Computed values

Compound; Symmetry; Functional; V_zz at the S nucleus [×10²¹ V/m²]; η_Q(S); S NQCC (absolute value) [MHz]; Highest pure quadrupole resonance frequency of sulfur [MHz]
AgSO4; #2; DFT-r2SCAN; -0.45; 0.62; 0.750; 0.398